{"formula": "LiBaAl₃N₄", "sg": "P4₂/m, #84", "xc": "G0W0 with the Bethe-Salpeter equation (from r2SCAN)", "G0W0-BSE energy of the first direct exciton [eV]": 3.85, "theoretical exciton binding energy included in the optical gap [eV]": 0.33}
{"formula": "AgAlSiTe₄", "sg": "I4̄, #82", "xc": "r2SCAN+rVV10", "formation enthalpy [eV per atom]": -0.26}